[r2SCAN+D3(BJ)] Ta₅S₈ (C2/m, No. 12), external pressure of 6 GPa: density of states within about 0.4 eV of the Fermi level = 0.297 states/eV per atom
[PBEsol] In₆N₅As (P31m, No. 157): shear modulus (Hill average) = 45.18 GPa, Young's modulus (Hill average) = 119.8 GPa, elastic constant C11 = 178.5 GPa, elastic constant C12 = 88.07 GPa, elastic constant C13 = 75.18 GPa, elastic constant C33 = 199.6 GPa
[r²SCAN] Zn₂MoO₄ (C2/c, No. 15): lattice constant a = 7.861 Å, lattice constant b = 10.92 Å, lattice constant c = 4.789 Å, density = 5.192 g/cm³, mean distance to the nearest neighbour = 1.863 Å, β of the conventional cell = 115.3 °
[HISS] Rh₂RuAl₄ (R3m, No. 160), biaxial ε∥ = +1%, (0001) plane (remark: doubtful: the average over energy may be far from the value at the Fermi level itself, and can even change the other way): density of states within about 0.2 eV of the Fermi level = 0.444 states/eV per atom
[PET-OMat-S (machine-learned potential)] Nb₃VPt₄Si₄ (Pm, No. 6): formation energy = -0.78 eV/atom
[r2SCAN+rVV10] ScMn₂Al₄ (I4/mmm, No. 139), using the ScMn₂Ga₄ cell parameters: magnetic moment = 0.62 μB/atom
[PBEsol] CoAgAu₅ (R3m, No. 160): volume = 16.2 Å³/atom
[rVV10] Pb₂SbTe₂Se (Pm, No. 6): volume = 34.0 Å³/atom
[PET-OMat-S (machine-learned potential)] Al₇P₂As₄Sb (R3m, No. 160), external pressure of 4 GPa: volume = 22.4 Å³/atom
[PBEsol] TiFeCoSi (P4222): formation energy = -0.58 eV/atom
[r2SCAN+D3(BJ)] TiNb₃O₈ (P3̄m1, No. 164): calculated band gap = 0.00 eV
[optB86b-vdW] C₁₁H₁₂FIN₄O₃ (P1, No. 1): electron effective mass = 1.95 m_e
[r²SCAN] Ba6AlSbAs (P-6): formation energy = -0.76 eV/atom
[MS-PBEl] WRu₃O₈ (C2/m, No. 12), external pressure of 5 GPa: volume = 10.7 Å³/atom
[MACE-MPA-0 (machine-learned potential)] MnNiZn6 (Fm-3m) (remark: not the ground state; without LO-TO splitting): highest zone-center phonon = 222 cm-1
[r2SCAN+rVV10] K₂PbTa₂O₇ (I4/mmm, No. 139): hole mass (harmonic mean over directions) = 1.111 m_e